cubic Y2O3 (Ia-3), Ca on Y's site next to a vacancy of O, charge +1, on the Y site with 6 O at 2.28 Å, atom: Y with 5 O at 2.16 to 2.28 Å, 2.5 Å from the defect / DFT-r2SCAN / Bader charge of Y (ground state): 2.13 e / change in the Bader charge of Y (from the perfect crystal): -0.07 e
ordered Hf0.5Zr0.5O2 (Pc), vacancy–yttrium complex (V(O)–Y(Hf)), polar orthorhombic phase, Hf and Zr in alternate (001) planes, charge -1, on the O site with 2 Hf at 2.12 to 2.24 Å and 2 Zr at 2.15 to 2.26 Å, atom: Y with 7 O at 2.17 to 3.03 Å, part of the defect / DFT-r2SCAN (remark: the vacancy's electrons may be shared out unevenly) / Bader charge of Y (ground state): 2.13 e